At the r²SCAN level, zirconium(III) nitride (ZrN) (space group No. 225) (under [111] uniaxial tensile stress) (remark: past the first instability in r2SCAN) shows a Zr-N bond length (most elongated bond of this type) under a tensile strain of 50% of 2.665 Å.